* amorphous Si3N4 at surface coverages of 4.3 nm⁻² for NH2 and 4.3 nm⁻² for NH, band of the symmetric N-H stretch of weakly hydrogen-bonded NH2 bonded to Si (one mode per cell) at the reacting site before the step N-H* + HfCl4 → N-HfCl3* + HCl, cell covering 1.2 square nanometres: r2SCAN+rVV10 (remark: such values missed their lab check in r2SCAN+rVV10; one small patch, and a learned potential made the glass) harmonic vibrational frequency 3442 cm-1, ω_harm (D in place of H) 2490 cm-1